* SiO₂(101) (α-cristobalite, 4.9 single silanols/nm²), band of the twist of CH2 bonded to two C (mixed with the wag of CH2 bonded to two C; the higher in wavenumber of 2 such; one mode per cell) at the reacting site after the step Ru(chd)(CO)3 → Ru(chd)(CO)2* + CO (chd = 1,3-cyclohexadiene), slab model with a cell area of 1.6 nm²: r2SCAN+rVV10 (remark: not checked against measurements; the product may have lower forms) absolute IR intensity A per cell (E-field perpendicular to the surface) 0.0 km/mol